Simulation summary

| Compound | System | Functional | Remark | Infrared intensity (per cell, field normal to the surface) [km/mol] |
|---|---|---|---|---|
| α-cristobalite SiO2(101) with 4.9 single silanols per nm² | band of the bend of OH bonded to Hf and Si (one mode per cell) at the reacting site before the step O-HfCl3* + iPrOH → O-HfCl2(OiPr)* + HCl (earlier: HfCl4 binds at O-H and loses Cl as HCl), 1.6 nm² cell | r²SCAN+rVV10 | not checked against measurements | 110 |